DFT results

1. hexagonal Au2InSn in P-6m2, hexagonal, cell parameters taken from Au2AgSn: DFT-PBEsol (remark: doubtful) average nearest-neighbor distance 2.767 Å
2. t-ZrO2: DFT-PBEsol cell parameter a 3.587 Å, lattice constant c 5.176 Å, density ρ 6.145 g/cm^3, average nearest-neighbor distance 2.077 Å, shortest Zr–neighbor distance in the first coordination shell 2.077 Å, maximum distance from Zr to its first-shell neighbors 2.077 Å; vs measured: a = 5.11 Å (tetragonal, face-centred fluorite-type cell), density 6.1 g/cm³ (tetragonal, theoretical density)